Computed values

Compound & System & Method & Remark & Result \\
\hline
initially bare Ru(10-10), after adsorbing 6.5 O per nm² & reaction H2O(g) → O(surface) + H2(g), 0.92 nm² cell & rev-vdW-DF2//r²SCAN+rVV10 & r2SCAN+rVV10 missed its lab check; r2SCAN+rVV10's magnetism here may be an artefact & mean differential reaction energy over the range from zero to this coverage -0.38 eV \\
(111) surface of cubic bixbyite In$_{2}$O$_{3}$, initially clean, after substitution of 2 F for each of 3.4 O atoms per nm² & reaction O(surface) + F2(g) → 2 F(surface) + 1/2 O2(g), in-plane supercell area: 1.78 nm2 & RPBE//r²SCAN+rVV10 & not checked against measurements; a rebuilt layer, which a real surface needn't reach & mean differential reaction energy over the range from zero to this coverage -4.29 eV \\
Si$_{0.5}$Ge$_{0.5}$(100)-(2×1) with one H on each dimer atom, after exchanging 3.3 H per nm² for F & reaction H(surface) + HF(g) → F(surface) + H2(g), in-plane supercell area: 1.23 nm2 & RPA@PBEsol//r²SCAN+rVV10 & r2SCAN+rVV10 missed its lab check on metals; one random arrangement of the alloy & mean differential reaction energy over the range from zero to this coverage -0.96 eV \\
OH/NH-terminated β-Si$_{3}$N$_{4}$(0001) (6.0/6.0 per nm²) after swapping 2.0 OH per nm² for Cl & reaction OH(surface) + 1/2 Cl2(g) → Cl(surface) + 1/2 O2(g) + 1/2 H2(g), in-plane supercell area: 1.50 nm2 & RPBE//r²SCAN+rVV10 & not checked against measurements; the starting surface has a lower form & mean differential reaction energy over the range from zero to this coverage 1.69 eV \\
initially bare NiAl(110), after adsorbing 17.3 S per nm² & reaction H2S(g) → S(surface) + H2(g), 0.92 nm² cell & r²SCAN+rVV10 & this method missed its lab check; a rebuilt layer, which a real surface needn't reach; r2SCAN+rVV10's magnetism here may be an artefact & mean differential reaction energy over the range from zero to this coverage -1.16 eV \\
TiN(111), with a full layer of O in the places of the next N, after adsorbing 3.2 F per nm² & reaction F(g) → F(surface), 0.93 nm² cell & r²SCAN+rVV10 & not checked against measurements; a rebuilt layer, which a real surface needn't reach & mean differential reaction energy over the range from zero to this coverage -5.03 eV \\
initially bare AlN(10-10), after adsorbing 2.2 H per nm² & reaction H(g) → H(surface), 0.93 nm² cell & r²SCAN+rVV10 & not checked against measurements & mean differential reaction energy over the range from zero to this coverage -3.18 eV \\
MgO(100), bare before modification, with each of 2.8 O per nm² replaced by 2 Cl & reaction O(surface) + Cl2(g) → 2 Cl(surface) + 1/2 O2(g), in-plane supercell area: 1.41 nm2 & HSE06//r²SCAN+rVV10 & not checked against measurements; a rebuilt layer, which a real surface needn't reach & mean differential reaction energy over the range from zero to this coverage -0.40 eV \\
fluorinated monoclinic-phase ZrO$_{2}$($\bar{1}$11) in a rearranged configuration carrying F, with O atoms replaced at an areal density of 0.8 nm⁻², each by 2 F & reaction O(surface) + 2 HF(g) → 2 F(surface) + H2O(g), in-plane supercell area: 1.33 nm2 & HSE06//r²SCAN+rVV10 & not checked against measurements; a rebuilt layer, which a real surface needn't reach & mean differential reaction energy over the range from zero to this coverage -0.90 eV \\
OH-terminated amorphous HfO$_{2}$ (6.7 nm⁻² initially) after OH-to-F exchange of 5.0 nm⁻² & reaction OH(surface) + HF(g) → F(surface) + H2O(g), in-plane supercell area: 1.20 nm2 & (RPA+rSE)@PBEsol//r²SCAN+rVV10 & not checked against measurements; a rebuilt layer, which a real surface needn't reach; one patch of a glass that a learned potential made; rSE may overbind here & mean differential reaction energy over the range from zero to this coverage -0.46 eV \\
HBr-covered Ge(100), 6.3 molecules/nm² adsorbed on the clean p(2×2) buckled-dimer reconstruction & reaction HBr(g) → HBr(surface, split or whole), in-plane supercell area: 1.28 nm2 & r²SCAN+rVV10 & this method missed its lab check on metals; a rebuilt layer, which a real surface needn't reach & mean differential reaction energy over the range from zero to this coverage -1.40 eV; average reaction energy from 4.7 per nm² to this coverage -0.58 eV \\
initially bare InP(110), after adsorbing 0.7 HBr per nm² & reaction HBr(g) → HBr(surface, split or whole), 1.47 nm² cell & r²SCAN+rVV10 & this method missed its lab check on metals & mean differential reaction energy over the range from zero to this coverage -1.74 eV \\
hydroxylated α-Al$_{2}$O$_{3}$(0001) at 15.3 bridging OH per 100 Å², after replacing 10.2 OH per 100 Å² by Br & reaction OH(surface) + 1/2 Br2(g) → Br(surface) + 1/2 O2(g) + 1/2 H2(g), in-plane supercell area: 1.37 nm2 & RPBE//r²SCAN+rVV10 & not checked against measurements; a rebuilt layer, which a real surface needn't reach & mean differential reaction energy over the range from zero to this coverage 2.12 eV \\
Cu(110) slab, initially bare, with F surface coverage of 2.8 atoms per square nanometre & reaction 1/2 F2(g) → F(surface), in-plane supercell area: 0.72 nm2 & rev-vdW-DF2//r²SCAN+rVV10 & r2SCAN+rVV10 missed its lab check & mean differential reaction energy over the range from zero to this coverage -3.14 eV; average reaction energy from 1.4 per nm² to this coverage -3.13 eV \\
Si(111):H (one H per top Si atom) after 5.2 nm⁻² of the H is displaced by Cl & reaction H(surface) + HCl(g) → Cl(surface) + H2(g), in-plane supercell area: 1.15 nm2 & rev-vdW-DF2//r²SCAN+rVV10 & r2SCAN+rVV10 missed its lab check on metals & mean differential reaction energy over the range from zero to this coverage -0.84 eV; average reaction energy from 2.6 per nm² to this coverage -0.80 eV \\
4H-SiC(0001), with one OH on each top Si atom, after replacing 1.0 OH per nm² by Cl & reaction OH(surface) + HCl(g) → Cl(surface) + H2O(g), 0.98 nm² cell & RPBE//r²SCAN+rVV10 & r2SCAN+rVV10 missed its lab check on metals; on the hexagonally stacked one of this polytype's two terraces; the starting surface has a lower form & mean differential reaction energy over the range from zero to this coverage 0.48 eV \\